Simulation summary

surface reaction between RhCl(CO)2* and BH2* giving Rh(CO)2* and BH2Cl* on rhodium (211)
functional: RPBE//rev-vdW-DF2
Ea relative to separately adsorbed reactants: 0.71 eV

reaction MoH2Cp2* + O* → MoH2(Cp)* + cyclo[CH(O)CHCHCHCH]* on Mo(110)
functional: r²SCAN+rVV10//rev-vdW-DF2
remark: the same calculation in rev-vdW-DF2 missed its lab check; a lower minimum lies just before the saddle
Ea relative to separately adsorbed reactants: 0.94 eV

the reaction Ru(chd)* + O* → Ru(cyclo[CH2CHCHCHCHCH])* + OH* on Ru(0001), chd: 1,3-cyclohexadiene
functional: r²SCAN+rVV10//rev-vdW-DF2
remark: the same calculation in rev-vdW-DF2 missed its lab check
Ea relative to separately adsorbed reactants: 1.42 eV

reaction IrCl3* + Al* → IrCl2* + AlCl* on the Ir(111) surface
functional: r²SCAN+rVV10//rev-vdW-DF2
remark: the same calculation in rev-vdW-DF2 missed its lab check; a lower minimum lies just before the saddle; the top lies below the separated reactants or products
Ea relative to separately adsorbed reactants: -0.38 eV